DFT results

Li3PTe2Se2 (Pc) was studied in SOGGA, where its hole mass (harmonic mean over directions) equals 1.062 m_e and its energy of mixing from Li3PSe4 and Li3PTe4 in the Pmn21 structure equals 4.480 meV/atom.